Simulation summary

Within rev-vdW-DF2//r²SCAN+rVV10, a neutral Bi atom on Si's site in clean Si(001)-2×1 capped by two atomic layers of Ge (periodic surface cell, 2.36 nm²) (remark: r2SCAN+rVV10 missed its lab check; may include the trapping of the dopant's carrier; the reference's carrier lies at the surface, so it depends on that one's depth) is found to have a segregation energy from the ninth to the third atomic layer (between the dimer rows), negative if favourable of -0.57 eV, an energy of the atom in the fourth layer between the dimer rows relative to the ninth layer of -0.35 eV, an E(layer 4, under a dimer row) − E(layer 9) of -0.27 eV and a ΔE(9→6), negative when favorable of -0.11 eV.